Calculated properties

HSE06 run on threefold-coordinated C with one dangling bond and three C neighbours, near the SiO₂/diamond(111) interface, 0.9 Å into the diamond from interface 1 (remark: one site in one model) finished: M_tot (spin) for charge state 0 = 1 Bohr magnetons, shortest bond length of the C atom, to C, charge state 0 = 1.494 Å, IAO charge of the C atom, charge state 0 = 0.00 e, maximum on-site spin moment from Hirshfeld partitioning, on C, charge state 0 = 0.62 Bohr magnetons
r2SCAN run on amorphous In-Zn mixed oxide with a molar In-to-Zn ratio of 5:1, O atom (of a hydroxyl; neighbours In at 2.13 Å (which has 6 O), In at 2.29 Å (5 O), In at 2.36 Å (6 O); H at 0.968 Å; 0.97 Å from the defect) at interstitial H (charge +1; as a hydroxyl; nearest metals In at 2.5 Å, In at 2.6 Å, In at 2.7 Å, In at 2.8 Å and In at 3.2 Å) (remark: not checked against measurements; a learned potential made the glass; without the cell's charged background, about 0.2 eV higher per unit of positive charge; with the core hole its sign may differ) finished: initial-state O 1s core-level shift (CLS) from the mean O binding energy in the defect-free film = 0.70 eV, initial-state O 1s core-level binding energy shift relative to the same atom in the defect-free structure = 0.94 eV
r²SCAN ΔSCF run on zinc-blende GaAs (F-43m), As on Ga's site next to Cu on Ga's site, charge 0, atom: Cu with 4 As at 2.32 to 2.36 Å, part of the defect (remark: such values missed their lab check, which had only other elements; one k-point can split like atoms by about 0.3 eV) finished: Cu 2p BE shift referenced to the copper-on-gallium defect with charge -2 = 0.71 eV, initial-state Cu 2p binding-energy shift with respect to the Cu_Ga defect with charge -2 = 0.87 eV, final-state relaxation contribution to the Cu 2p BE shift (reference: Cu on the Ga sublattice at charge -2) = -0.16 eV
B3LYP-D4/C-PCM run on first saddle point on the reaction path for Si–O bond rupture by HF in water-solvated Si(OH)₃-OSi(OH)₃ (cluster model for SiO₂), 4 further explicit waters, etchant at 1 mol/L, associative path; at this point: Si-F forms finished: d(Si–O) for the bond to the leaving group = 1.628 Å, magnitude of the imaginary wavenumber = 194 1/cm, length of the forming Si–F bond = 2.274 Å, angle between the incoming and leaving groups at the reaction center = 85 °
HSE06-D3(BJ)//r²SCAN+rVV10 run on clean amorphous Al₂O₃ surface, etch step CCl4(g) → CCl3 (near the surface, with no covalent bond to it) + Cl (on 1 Al), with the surface's Al-O formed, where the CCl3 is held as a cation (CCl4 breaking its C-Cl bond), A_cell = 1.11 nm² (remark: not checked against measurements; one patch of a glass that a learned potential made) finished: E_ads of the reactant (negative if bound) = -0.73 eV, reaction energy ΔEr (product relative to isolated reactants) = -0.41 eV
LAK on r²SCAN geometries run on MgZnO₂, Pmc2₁ phase, with 6.25% of O replaced by H (2.6 × 10^21 cm^-3), ordered alloy, periodic array of neutral dopants, site beside 2 Mg and 2 Zn, at the undoped r2SCAN lattice, site symmetry m, no spin-orbit coupling (remark: not checked against measurements; another form is close in energy, and other methods may prefer it) finished: v_doped/v_undoped (band velocity at the Fermi surface, supercell folding corrected) = 0.83, retained spectral weight (unfolded band, Fermi surface) = 78 %, site-projected band weight on H (Fermi surface) = 1.4 %, replaced-atom character of the undoped band at the Fermi surface = 3.5 %
HSE06 run on alpha-Ge, substitutional Pd dopant, total spin moment of 1 μB in the -1 charge state and 0 μB in the -2 charge state (remark: the spin is unsure) finished: E(1-/2-) - E_VBM = 0.66 eV, E_CBM - E(1-/2-) = 0.14 eV
HSE06 run on hexagonal La2O3 (P-3m1), N on O's site next to N on O's site, charge +2, spin 1, on the O site with 6 La at a mean 2.73 Å and the O site with 4 La at a mean 2.39 Å, about Cs symmetry, nucleus: O with 4 La at 2.36 to 2.42 Å, 3.15 Å from the atom with the most spin, mean of 2 alike (remark: the sign means little, as η is near 1) finished: ¹⁷O quadrupolar coupling constant CQ = 0.49 MHz, quadrupole asymmetry parameter = 0.99
RPBE run on Ga diffusion along the Σ7 (21-30)[0001] symmetric tilt grain boundary in hcp Ru (remark: the same calculation in r2SCAN missed its lab check) finished: energy barrier for migration along [4-510] of the pair formed by Ga on a Ru site and a Ru vacancy = 2.40 eV
HSE06 run on C-type Y₂O₃, interstitial Ga, in the lowest-lying minimum on its diffusion path (remark: not checked against measurements) finished: ΔV_rel (q = +3, EF = EV) = 16.9 Å³, relaxation volume in charge state +3 with the Fermi level at the conduction band minimum = 30.8 Å³
r²SCAN + transition-state theory run on H_i defect in amorphous In-Si oxide, cation ratio In:Si = 5:1, 155-atom supercell, sample 6 (remark: a learned potential made the glass; the activation energy is too high, to judge by measurements on In-Ga-Zn oxides) finished: log₁₀(D / cm² s⁻¹) in charge state +1 at 100 °C = -21.8, log₁₀(D / cm² s⁻¹) in charge state +1 at 200 °C = -17.4, log₁₀(D / cm² s⁻¹) in charge state +1 at 300 °C = -14.6, log₁₀(D / cm² s⁻¹) in charge state +1 at 400 °C = -12.6
PBEsol on HSE06 geometries run on zinc-blende GaP, Mg dopant on a Ga site neighboring a P vacancy defect, charge -1, spin 1/2, about Cs symmetry, nucleus: Ga with 3 P at 2.38 to 2.46 Å, 3.62 Å from the atom with the most spin, mean of 2 alike finished: Voronoi spin population of the atom = 0.061 electrons
r2SCAN run on amorphous In-Ga mixed oxide with a molar In-to-Ga ratio of 1:1, O atom (bonded to 1 In and 2 Ga; 3.80 Å from the defect) at an O vacancy holding one H (charge +1; as H on metal; the missing O was bonded to 1 In and 2 Ga; nearest metals Ga at 1.6 Å, In at 2.1 Å, Ga at 2.1 Å, In at 3.5 Å and Ga at 3.7 Å) (remark: not checked against measurements; a learned potential made the glass; without the cell's charged background, about 0.2 eV higher per unit of positive charge; with the core hole its sign may differ) finished: initial-state O 1s core-level shift (CLS) from the mean O binding energy in the defect-free film = 0.30 eV, initial-state O 1s core-level binding energy shift relative to the same atom in the defect-free structure = 0.56 eV
binary-encounter-Bethe (BEB) theory on G0W0 levels//ωB97X-D3(BJ) run on gaseous GaCl2(iPr-amd), name: dichloro(N,N'-diisopropylacetamidinato)gallium (remark: not checked against measurements) finished: total electron impact ionisation cross-section at 70 eV = 35.5 Å², total electron impact ionisation cross-section at 100 eV = 34.5 Å², total electron impact ionisation cross-section at 200 eV = 27.6 Å², total electron impact ionisation cross-section at 500 eV = 16.4 Å², total electron impact ionisation cross-section at 1000 eV = 10.1 Å²
RPBE on rescaled PBEsol geometries run on cubic Cu (Fm-3m, cubic), kink in a ledge lying along [011] on the (100) surface plane, derived from the unreconstructed high-index (11 -2 1) face with one kink every 7.6 Å and 9.3 Å wide terraces (remark: the same calculation in r2SCAN+rVV10 missed its lab check; not converged with the slab's thickness or the k-mesh) finished: estimated mean separation of thermally excited kinks (25 °C, independent-kink approximation) = 7.8 nm
a mean-field microkinetic model on r²SCAN+rVV10//rev-vdW-DF2 (worse than guessing on published processes) run on thermal ALD of TiSi2 on Si/Ti-terminated C54-TiSi2(131) (axes a < b < c) from Ti(CH3)Cl3, then SiH4, then H2, doses: 10 Pa for 2 s then 100 Pa for 10 s then 100 Pa for 10 s, with 5 s purges (remark: this model missed its lab check; growth from the precursor alone may be false; the model has no sink for the precursor's carbon, so any that stays limits growth; some by-products' volatility is assumed; saturation is unsure, as dense layers rebuild the surface; no growth of TiSi2, with solid SiC favoured; that may be false, as this functional puts deposition too far uphill) finished: net number of Si atoms deposited per unit area per cycle at 100 °C = 0.00 atoms/nm², net number of Ti atoms deposited per unit area per cycle at 100 °C = 0.00 atoms/nm²
HSE06 run on InAl3P4 (P-43m), Pt on In's site, an ordered alloy finished: shortest Pt–P separation, defect charge +2 = 2.32 Å, distance of the Pt atom from the lattice site, charge +2 = 0.06 Å, shortest Pt–P separation, defect charge +1 = 2.33 Å, distance of the Pt atom from the lattice site, charge +1 = 0.14 Å, shortest Pt–P separation, defect charge 0 = 2.33 Å, distance of the Pt atom from the lattice site, charge 0 = 0.18 Å
HSE06 on r²SCAN geometries run on amorphous InGaZnO₄ generated with a cooling rate of 270 K/ps, O atom (bonded to 3 In and 1 Zn; 3.43 Å from the defect) at an O vacancy with one H 4.6 Å away (charge +1; as H on metal; the missing O was bonded to 1 In and 3 Zn; the metals nearest to the vacant site are Zn at 1.9 Å, Zn at 2.3 Å, In at 2.6 Å, Zn at 2.9 Å and Ga at 3.2 Å) (remark: such values missed their lab check; a learned potential made the glass; includes a lasting rearrangement of the glass) finished: ¹⁷O C_Q = 3.23 MHz
r2SCAN run on cubic Si (Fd-3m, cubic), C_Si at the vacancy-type Frank partial, Burgers vector 1/3⟨111⟩, line along ⟨110⟩, fault plane (111), core structure: 5/7 ring, with every atom fourfold, one defect per 15.4 Å of line finished: d_min(C–X) in bulk, X = any neighboring atom, charge state 0 = 2.01 Å, q_Löwdin(C), bulk, defect charge 0 = -0.77 e, relaxation volume Ω_rel in the bulk for charge state 0 = -25.1 Å³
TASK run on Zr-on-Si substitution near the interface between an orthorhombic Hf₀.₅Zr₀.₅O₂(100) overlayer and amorphous SiO₂, interface 1, depth 1.5 Å into a-SiO₂, 4 oxygen neighbors (remark: one site in one model; shallow levels aren't counted) finished: thermodynamically stable charge state at EF = E_VBM of orthorhombic Hf₀.₅Zr₀.₅O₂ = 0.00 e, stable charge state with the Fermi level at the CBM of orthorhombic Hf₀.₅Zr₀.₅O₂ = -1 e
r2SCAN run on Zn2SnO4 (P4122) with Sb on 12.5% of the Sn sites (1.5×10²¹ cm⁻³), periodic array of neutral dopants, at the undoped r2SCAN lattice, no spin-orbit coupling (remark: not checked against measurements) finished: shift of the valence band maximum on doping, referenced to the host atomic cores = -0.058 eV, spectral weight retained by the valence band edge = 99 %, Sb contribution to the valence band maximum = 0.1 %, ΔE_CBM (doped minus undoped, host cores aligned) = -0.159 eV, fraction of spectral weight preserved at the conduction band edge = 98 %, fraction of the conduction band edge state on antimony = 5.8 %
r2SCAN run on Pb at the Cu(111)/TiN(111) coincidence interface with N-terminated TiN, 1 solute per 0.66 nm², 4:3 surface unit cell match, twist angle 30°, TiN strain -2.4% and -2.4% (remark: not checked against measurements; an idealized interface, with no sites tried inside the TiN) finished: free-surface segregation energy of a solute from a substitutional site in bulk Cu to the Cu fracture surface (negative if bound) = -2.37 eV
HSE06 ΔSCF on r²SCAN+rVV10 geometries run on amorphous SiO₂ with a surface OH density of 4.1 nm⁻², C atom (in C12H28HfO4; bonded to 3 H and C; one of 8 alike) of reacted Hf(OiPr)4 (split into C9H21HfO3 (on O) and C3H7O (on Si)), θ = 0.34 nm⁻² (remark: not checked against measurements; one small patch, and a learned potential made the glass; the surface is metastable, as it has a lower form; other products may be lower) finished: core-level C 1s binding-energy shift (relative to C bonded to 3 H and C in gaseous Hf(OiPr)4) = -0.12 eV
PBEsol at r²SCAN's lattice run on 3C-SiC (F-43m), vacancy of C next to interstitial H, 3C polytype, charge +1, Cs but nearly C2v symmetry finished: length of the shortest H–Si bond at the defect center in a supercell of 90 lattice sites with single-k-point sampling = 1.625 Å
r2SCAN run on tetragonal SrTiO₃ (I4/mcm, tetragonal), Co dopant on a Ti site, total spin moment of 4 μB in the -1 charge state and 3 μB in the -2 charge state (remark: the spin is unsure; a lower electronic state was found; depends on the cell's size; may include a distortion of the host itself) finished: mass-weighted displacement ΔQ between charge states -1 and -2 = 1.86 amu^½ Å, largest atomic displacement between the -1 and -2 charge states = 0.14 Å
PBEsol run on Li/Y co-doped rocksalt ZnO with 8.33% Li and 8.33% Y on the cation sites, zero pressure, one Zn₄₀Li₄Y₄O₄₈ SQS (remark: the same calculation in HSE06 missed its lab check) finished: calculated VBM–CBM gap (counting any defect levels) = 1.36 eV
r²SCAN+rVV10 run on antipolar orthorhombic (Pbca) Hf0.25Zr0.75O2 with La on 12.5% of the cation sites and compensating vacancies on 3.12% of the O sites, stress-free, one quasi-random Zr21Hf7La4O62 cell (remark: not checked against measurements; the polar phase is strongly distorted) finished: energy difference from the polar Pca2_1 phase, E − E(Pca2_1) = 0.9 meV per formula unit
rev-vdW-DF2 run on reaction Rh(acac)3* → Rh(CH₃C(O)CHC(CH₂)O)(acac)2* + H* on Rh(211) precovered with 5.6 NH per nm², 1.78 nm² cell, acac: acetylacetonate (remark: this method missed its lab check on clean surfaces' barriers; it binds differently on the clean surface) finished: difference in gas-referenced transition-state energy between the covered and clean surfaces (covered − clean) = 1.74 eV
HSE06 on r²SCAN geometries run on amorphous In-Ga-Zn oxide (In:Ga:Zn = 1:1:4), O atom (bonded to 1 In and 3 Zn; 2.60 Å from the defect) at an O vacancy holding one H (charge -1; as H on metal; the missing O was bonded to 1 In and 3 Zn; nearest metals Zn at 1.7 Å, Zn at 1.9 Å, Zn at 2.0 Å, In at 2.4 Å and Zn at 3.6 Å) (remark: such values missed their lab check; a learned potential made the glass; it may ionize in a larger cell; metals trap two of the electrons, and in HSE06 such forms are almost never as stable as charge +1; includes a lasting rearrangement of the glass; the sign means little, as η is near 1) finished: ¹⁷O C_Q = 2.05 MHz
LC-ωPBE-D3(BJ)/SMD//B3LYP-D4 run on the aqueous cleavage of the Ta-O bond of TaO(OH)2-OTaO(OH)2 (a cluster model of Ta2O5) by NH2OH (by its O), 3 further explicit waters, etchant at 1 mol/L, a path on which the metal first binds the new group (remark: this method missed its lab check; includes the metal's uptake of water; the metal may hold too few waters; forms with a further bridge, which can be much lower, were left out) finished: G_rel of the reactant complex (RC) at 25 °C, with the infinitely separated reactants set to zero = -78.9 kJ mol⁻¹, activation free energy ΔG‡ from the isolated reactants to TS1 at 25 °C (H transfer with formation of the Ta-O bond) = -71.9 kJ mol⁻¹, relative free energy ΔG of IM1 at 25 °C (bond still intact, new ligand other than water at the metal centre, separated reactants taken as zero) = -115.6 kJ mol⁻¹, ΔG‡(TS2, H transfer) measured from the separated reactants at 25 °C = -82.5 kJ mol⁻¹, Gibbs energy of the 2nd intermediate with respect to the infinitely separated reactants at 25 °C (bond retained, new group other than water coordinated to the metal) = -89.3 kJ mol⁻¹, Gibbs free energy of TS3 (Ta-O bond cleavage) relative to the separated reactants at 25 °C = -52.0 kJ mol⁻¹
r²SCAN molecular dynamics run on Si₃N₄ (amorphous, with F and NH, rearranged), one impact of a neutral 50 eV Ar atom, incident at 55° from the normal, on a line that passes 0.90 Å from H 0.7 Å above the top and 0.89 Å from N at the top, slab at 0 K, depths below the host's highest atom, negative above it (remark: one trajectory, not a mean; a learned potential made the glass) finished: projectile dNN (t = 0.8 fs) = 3.04 Å, projectile dNN (t = 5 fs) = 2.87 Å, projectile dNN (t = 9.2 fs) = 2.45 Å, projectile dNN (t = 13.4 fs) = 1.89 Å, projectile dNN (t = 17.7 fs) = 1.58 Å, projectile dNN (t = 21.9 fs) = 1.61 Å
r2SCAN run on amorphous Ga-Zn oxide (Ga:Zn = 5:1), Ga atom (bonded to 5 O; 3.52 Å from the defect) at an O vacancy with one H 2.9 Å away (charge -1; as H on metal; the missing O was bonded to 3 Ga; the metals nearest to the vacant site are Ga at 1.6 Å, Ga at 1.6 Å, Ga at 2.1 Å, Ga at 3.4 Å and Ga at 3.4 Å) (remark: not checked against measurements; a learned potential made the glass; metals trap two of the electrons; without the cell's charged background, about 0.2 eV higher per unit of positive charge; with the core hole its sign may differ) finished: initial-state Ga 1s core-level shift (CLS) from the mean Ga binding energy in the defect-free film = -0.42 eV, initial-state Ga 1s core-level binding energy shift relative to the same atom in the defect-free structure = -0.04 eV